Simulation summary

Na$_4$MoSe$_5$ in P$\bar{1}$
functional: DFT (r2SCAN)
volume: 29.1 Å³/atom

WBC in Pnma
functional: DFT (r2SCAN)
density: 12.78 g/cm³
energy above competing phases: 329 meV/atom
cohesive energy: 7.18 eV/atom
states at Fermi level: 0.25 per eV per atom